Computed values

According to PBE-D3, Be-based ZIF with Cl at ring position 2 and N at ring positions 4 and 5 has an ε_static of 2.08, a mass density (ρ) of 1.14 g/cm^3 and a LCD of 8.92 Å.
At the r2SCAN+rVV10 level, Li2MgS2 (space group P-3m1) shows a magnetization M of 0.0 μ_B/atom.
At the r²SCAN level, the (10-11) face of hexagonal Nd2MgN2Se (space group P6_3/mmc, #194) (remark: perhaps lowered by a distortion) shows a surface energy γ of 0.9 J/m².
At the PBEsol rigid separation level, the ZrN/HfO2 (1.8 nm)/SiO2 (0.7 nm) gate stack with 1 Zr in the cap plane, 3 vacancies in the oxygen plane, 4 vacancies in the contact plane and 2 C in the second plane shows an ideal work of separation of 9.14 J/m².
According to r²SCAN, tetragonal samarium nickel antimonide SmNiSb2 (space group P4/nmm, #129) has a mean atomic volume of 23 Å3/atom.
At the r²SCAN level, rhombohedral platinum indium silicide PtInSi (space group R-3m, #166) shows a magnetization M of 0.0 μ_B/atom.
At the r2SCAN+rVV10 level, KSnCl3 (space group Pnma) shows a mean atomic volume of 28 Å3/atom.
At the r²SCAN level, orthorhombic BaGdPt2 intermetallic (space group Pmmn, #59) shows a mean atomic volume of 26 Å3/atom.